Computed values

SrCa3O4 (I4/mmm) / the study of doping limits (r2SCAN, against HSE06's band edges) / p-type pinning level E_pin − E_VBM 0.10 eV / n-type Fermi-level pinning position below the conduction band edge 0.14 eV
CuBSeS (I212121, no. 24) / the study of doping limits (r2SCAN, against HSE06's band edges) / p-type pinning level E_pin − E_VBM -0.74 eV / n-type Fermi-level pinning position below the conduction band edge 1.77 eV
La3CuSiS7 (P63, no. 173) / the study of doping limits (r2SCAN, against HSE06's band edges) / p-type pinning level E_pin − E_VBM -0.01 eV / n-type Fermi-level pinning position below the conduction band edge 0.374 eV
CuCd2AlS4 (I-4, no. 82) / the study of doping limits (r2SCAN, against HSE06's band edges) / p-type pinning level E_pin − E_VBM 0.46 eV / n-type Fermi-level pinning position below the conduction band edge 0.328 eV
Cu2CdGeSeS3 (Pmn21, no. 31) / the study of doping limits (r2SCAN, against HSE06's band edges) / p-type pinning level E_pin − E_VBM 0.19 eV / n-type Fermi-level pinning position below the conduction band edge 0.528 eV
Mg3ZnO4 (Pm-3m) / the study of doping limits (r2SCAN, against HSE06's band edges) / p-type pinning level E_pin − E_VBM -0.25 eV / n-type Fermi-level pinning position below the conduction band edge 0.81 eV
Ge4As2Te7 (R-3m, no. 166) / the study of doping limits (r2SCAN+rVV10, against HSE06's band edges) / p-type pinning level E_pin − E_VBM -0.18 eV
zircon ThGeO4 / the study of doping limits (r2SCAN, against HSE06's band edges) / p-type pinning level E_pin − E_VBM 1.20 eV
Ga5As3Te3 (Cm, no. 8) / the study of doping limits (r2SCAN, against HSE06's band edges) / p-type pinning level E_pin − E_VBM 0.45 eV / n-type Fermi-level pinning position below the conduction band edge -0.13 eV / larger of the doping-limit offsets EC − E_lim(n) and E_lim(p) − EV 0.45 eV
CdGaSbTe (I212121) / the study of doping limits (r2SCAN, against HSE06's band edges) / p-type pinning level E_pin − E_VBM 0.12 eV / n-type Fermi-level pinning position below the conduction band edge -0.076 eV
SmBiOS2 (P4/nmm, no. 129) / the study of doping limits (r2SCAN+rVV10, against HSE06's band edges) / p-type pinning level E_pin − E_VBM 0.30 eV / n-type Fermi-level pinning position below the conduction band edge -0.35 eV
AgZn2InTe4 (I-4, no. 82) / the study of doping limits (r2SCAN+rVV10, against HSE06's band edges) / p-type pinning level E_pin − E_VBM 0.25 eV / n-type Fermi-level pinning position below the conduction band edge 0.334 eV
BiScS3 (Pnma, no. 62) / the study of doping limits (r2SCAN+rVV10, against HSE06's band edges) / p-type pinning level E_pin − E_VBM 0.23 eV / n-type Fermi-level pinning position below the conduction band edge 0.17 eV
SrIn2Se2S2 (Fddd, no. 70) / the study of doping limits (r2SCAN+rVV10, against HSE06's band edges) / p-type pinning level E_pin − E_VBM 0.26 eV
Ag2MgSiS4 (Pc, no. 7) / the study of doping limits (r2SCAN, against HSE06's band edges) / p-type pinning level E_pin − E_VBM 0.50 eV / n-type Fermi-level pinning position below the conduction band edge 1.52 eV
MgSc2Te4 (C2/m, no. 12) / the study of doping limits (r2SCAN, against HSE06's band edges) / p-type pinning level E_pin − E_VBM 0.18 eV / n-type Fermi-level pinning position below the conduction band edge 0.13 eV
BaCdO2 (Pnma, no. 62) / the study of doping limits (r2SCAN, against HSE06's band edges) / p-type pinning level E_pin − E_VBM 0.41 eV
Ca3TeO6 (P21/c) / the study of doping limits (r2SCAN+rVV10, against HSE06's band edges) / p-type pinning level E_pin − E_VBM 0.84 eV
Sr2Ta2O7 (Cmcm, no. 63) / the study of doping limits (r2SCAN, against HSE06's band edges) / p-type pinning level E_pin − E_VBM 1.61 eV / n-type Fermi-level pinning position below the conduction band edge -0.16 eV
NaYS4 (P4/nbm, no. 125) / the study of doping limits (r2SCAN+rVV10, against HSE06's band edges) / p-type pinning level E_pin − E_VBM -0.77 eV / n-type Fermi-level pinning position below the conduction band edge 1.18 eV / lesser of the p-type doping limit above EV and the n-type doping limit below EC -0.77 eV
LaInS3 (Pnma) / the study of doping limits (r2SCAN, against HSE06's band edges) / p-type pinning level E_pin − E_VBM 0.31 eV / n-type Fermi-level pinning position below the conduction band edge 0.07 eV
TiSn4O10 (P-421m, no. 113) / the study of doping limits (r2SCAN, against HSE06's band edges) / p-type pinning level E_pin − E_VBM 1.54 eV / n-type Fermi-level pinning position below the conduction band edge -0.85 eV
Zr3WN6 (Iba2, no. 45) / the study of doping limits (r2SCAN, against HSE06's band edges) / p-type pinning level E_pin − E_VBM 1.43 eV / n-type Fermi-level pinning position below the conduction band edge 0.97 eV / larger of the doping-limit offsets EC − E_lim(n) and E_lim(p) − EV 1.43 eV
Mg2HgSe3 (Cmc21) / the study of doping limits (r2SCAN+rVV10, against HSE06's band edges) / p-type pinning level E_pin − E_VBM 0.30 eV / n-type Fermi-level pinning position below the conduction band edge 0.02 eV